Calculated properties

At the PBE+D3(BJ) level, a 2D sheet of rhombohedral Nb3MoS8 in R3m, rhombohedral (1L) shows a vacuum work function of 6.0 eV.
At the vdW-DF-cx level, a W-on-Mo substitution in hexagonal TaMoS4 in P-6m2, hexagonal (on 1 of 4 sublattice sites) shows an energy of substitution of 0.2 eV.
At the DFT (PBE) level, the tetragonal Si3C2Ge (100) surface in I-4m2, tetragonal (film thickness 9.8 Å) shows a vacuum work function of 4.5 eV.
According to DFT (PBE), wurtzite ZnTe in P6_3mc, hexagonal has a formation energy from the elements of -0.5 eV per atom. Experimentally, ZnTe (F-43m) has a formation enthalpy of -0.6182 eV/atom (298 K).
According to r2SCAN meta-GGA, the hexagonal Cd2SSe (10-10) surface in P6_3mc, hexagonal (film thickness 11.0 Å) has a calculated E_g (direct) of 1.236 eV.
At the WC level, cubic Ni2AuBi in Fm-3m, cubic shows a density of states within about 0.2 eV of the Fermi energy of 0.538 states/eV per atom and an average v_F of 5.309 10⁵ m/s.
At the DFT (PBEsol) level, neutral Al on the P site in monoclinic GaAl3PAs3 in Pm, monoclinic (calculated in a cell of 32 atoms) (remark: doubtful: the moment doesn't fit the electron count, so bands are partly filled on this k-mesh) shows a total magnetic moment per cell of 1.853 μB and a maximum spin magnetic moment on a single atom of 0.173 μB.
At the AM05 level, a neutral Hf-on-W antisite in HfTiW4 in F-43m (24-atom cell, from the pure elements) (remark: doubtful: it includes the strain energy of another functional's geometry) shows an E_f of 0.5 eV.
According to r2SCAN meta-GGA, a Ga-on-Al substitution in corundum (Al2O3) (on 1 of 16 sublattice sites) has an energy of substitution of 3.3 eV.
At the r2SCAN meta-GGA level, a 2D sheet of Bi2Sb2SeSTe4 shows a formation energy from the elements of -0.2 eV per atom.
According to DFT (PBE), neutral Li on the Al site in monoclinic Li3GaAl2O6 in C2/m, monoclinic (calculated in a cell of 36 atoms) has a calculated largest energy gap near the Fermi level of 5.053 eV and a calculated HOMO-LUMO gap of 0.000 eV.
According to DFT (PBEsol), orthorhombic TiSi in Cmmm, orthorhombic has a lattice parameter along the a axis of 3.614 Å, a lattice constant b of 4.131 Å, a cell length c of 3.784 Å, a theoretical density of 4.465 g/cm^3, an avg. NN distance r_NN of 2.616 Å and a shortest interatomic distance of 2.616 Å. Measurements on TiSi (orthorhombic, Pnma) find a density of 4.34 g/cm³ (printed as specific gravity).